Simulation summary

Q: What does r2SCAN+rVV10 give for Ti3Pd3Ge2Si (Imm2)?
A: The computed band gap is 0.79 eV.

Task: estimate the HISS result for TiMoMgC (P63mc).
Answer: density of states within about 0.2 eV of the Fermi level 0.348 states/eV per atom

Task: estimate the DFT-PBEsol result for tetragonal Ta₄AlPb (I422).
Answer: volume 18.4 Å³ per atom

Task: estimate the HSE06+D3(BJ) result for trigonal PtTeSe (P3̄m1).
Answer: volume 21.0 Å³ per atom

Q: What does DFT-PBEsol give for PtPd2Au (P4/mmm) (+3% biaxial strain in the (001) plane) (remark: doubtful)?
A: The energy relative to the unstrained cell is 10.72 meV/atom.

Task: estimate the HSEsol result for orthorhombic AlMo₅ (Cmmm) ((010) biaxial strain, ε = -1.5%).
Answer: density of states within about 0.2 eV of the Fermi level 0.595 states/eV per atom, energy relative to the unstrained cell 7.619 meV/atom and mean in-plane stress, positive in tension -5.574 GPa

Task: estimate the DFT-PBEsol result for orthorhombic Pd₇PbSb₂ (Fmmm) (remark: doubtful: it relaxed to a cell whose proportions differ from the given one's by over 8%; without LO-TO splitting).
Answer: highest zone-center phonon frequency 210 cm⁻¹

Q: What does DFT-PBEsol give for cubic CuNi₃S₄ (P4̄3m)?
A: The formation energy is -0.28 eV per atom.

Task: estimate the DFT-r2SCAN result for trigonal Co₈NiPt (P3m1).
Answer: net magnetic moment 1.53 μB per atom

Task: estimate the MS-B86bl result for tetragonal Lu₄ScAl₅ (P4/mmm).
Answer: density of states within about 0.2 eV of the Fermi level 0.394 states/eV per atom

Task: estimate the DFT-PBEsol result for orthorhombic MnFe₃CoNi₃ (Imm2).
Answer: volume 10.6 Å³ per atom

Task: estimate the DFT-HSE06 result for Cd3HgS3Te (P3m1) (at 4 GPa).
Answer: computed band gap 0.29 eV

Q: What does AM05 give for tetragonal Zn₅In₂O₈ (I4̄m2) (remark: doubtful: it includes the strain energy of another functional's geometry)?
A: The formation energy is -1.41 eV per atom.

Task: estimate the PBE0@PBE result for monoclinic SnGe₄Te₅ (Cm) (+1% uniaxial strain parallel to [100]).
Answer: computed band gap 1.03 eV

Task: estimate the DFT-r2SCAN result for LiGe2P3 (Imm2).
Answer: transverse speed of sound in a polycrystal 3.220 km/s and elastic Debye temperature 390.1 K

Q: What does DFT-PBEsol give for monoclinic La₄N₂O₃ (C2/m)?
A: The computed smallest direct gap is 1.638 eV.